Calculated properties

Task: estimate the PBEsol result for Al2 As3 In4 P3 in P3m1 (keeping the In4Ga2P3As3 lattice).
Answer: conduction-band effective mass 0.05 m_0

Q: What does WC give for LaCu4In in Cmmm (remark: doubtful: it includes the strain energy of another functional's geometry)?
A: The heat of formation is -0.2 eV per atom.

Task: estimate the r²SCAN result for Pt3 W2 in I4/mmm.
Answer: density of states within about 0.2 eV of the Fermi energy 0.727 states/eV per atom

Q: What does AM05 give for Ag1 Cu3 Pt2 in P4/mmm (remark: doubtful: it includes the strain energy of another functional's geometry)?
A: The heat of formation is -0.1 eV per atom.

Q: What does PET-OMat-S (machine-learned potential) give for As1 Se1 U1 in P4/nmm?
A: The elastic stiffness c44 is 49.85 GPa, the Hill-averaged Poisson ratio is 0.248, the speed of sound (longitudinal, polycrystalline) is 3.772 km/s, the transverse elastic wave velocity in the polycrystal is 2.183 km/s and the θD from elastic constants is 257.2 K.

Task: estimate the Stillinger-Weber (force field) result for ordered Cd0.625Hg0.375S in P3m1 (P3m1 ordering, 12% unlike pairs).
Answer: energy relative to the P3m1 ordering with 25% unlike pairs -0.001 meV per atom

Task: estimate the HSE06 result for Al7 Ba2 Ir2 Tl1 in P2/m.
Answer: atomic volume 22 Å3/atom

Task: estimate the HSE06 result for alpha-Mg2C3.
Answer: computed smallest direct gap 3.547 eV and hole eff. mass (directional harmonic avg.) 1.173 m_0